Computed values

| Formula | Symmetry | System | Functional | Remark | Heat of formation [eV/atom] | lab value |
|---|---|---|---|---|---|---|
| SnCu3 | P63/mmc | - | DFT-PBEsol | - | -0.03 | SnCu3 (phase not stated): formation enthalpy -8 kcal/mol, or -0.087 eV/atom (298 K) |
| TaMoC2 | P-6m2 | 4 + 4 superlattice | MACE-MPA-0 (machine-learned potential) | - | -0.15 | - |
| SmNaTe2 | R-3m | - | DFT-r2SCAN | - | -1.47 | - |
| ZnNiPdHf | F-43m | - | RPA@r2SCAN | - | -0.53 | - |
| Cu3Au-type Ni3Mn | - | - | DFT (LDA) | - | -0.03 | - |
| CoTiGe | Pnma | - | rSCAN | doubtful: it includes the strain energy of another functional's geometry | -0.58 | - |
| Co2RuFeSc8 | P422 | 1 + 1 superlattice | PET-OMat-S (machine-learned potential) | - | -0.25 | - |
| BiKSTe | P21/m | - | DFT (LDA) | doubtful: it includes the strain energy of another functional's geometry | -0.74 | - |
| ordered TaAs0.5P0.5 | Imm2 | 3 + 3 superlattice | PET-OMat-S (machine-learned potential) | - | -0.71 | - |
| MoCr5AlGa | P-4m2 | 2 + 2 superlattice | DFT-PBEsol | - | -0.07 | - |
| Ru2P2SeS | P-1 | 4 + 4 superlattice | DFT-r2SCAN | - | -0.60 | - |
| AlAuPt | Cmme | 2 + 2 superlattice | DFT-PBEsol | - | -0.56 | - |
| Ta5Nb5Mn2 | Pmmm | 1 + 1 superlattice | DFT (LDA) | doubtful: it includes the strain energy of another functional's geometry | 0.01 | - |
| Sn4S5Se2Te | P3m1 | - | BEEF-vdW | doubtful: it includes the strain energy of another functional's geometry | -0.31 | - |
| Pb2Ir | Fm-3m | - | mBEEF | - | 0.08 | - |
| Hf4Y2C3N3 | P2/c | 2 + 2 superlattice | DFT-HSE06 | doubtful: it includes the strain energy of another functional's geometry | -1.45 | - |
| NiPd4Fe3 | I4/mmm | - | rVV10 | - | -0.02 | - |
| dichromium boride (Cr2B) | I4/mcm | - | DFT-PBEsol | - | -0.42 | - |
| CVMo | P3m1 | 1 + 1 superlattice | RPA@r2SCAN | - | -0.33 | - |
| Y2Ni2Cu2ZnCd | Pm | 1 + 1 superlattice | SevenNet-0 (machine-learned potential) | - | -0.27 | - |
| RuV5 | Cmmm | - | DFT-PBEsol | - | -0.23 | - |
| Sn2AuCuCa | P2/m | 1 + 1 superlattice | DFT-PBEsol | - | -0.43 | - |
| ordered Hf1.5Ti1.5Au | Pmma | 2 + 2 superlattice | PET-OMat-S (machine-learned potential) | - | -0.26 | - |
| Fe2Co2Ni3Pd3 | Pm | 1 + 1 superlattice | DFT-r2SCAN | doubtful: it includes the strain energy of another functional's geometry | 0.02 | - |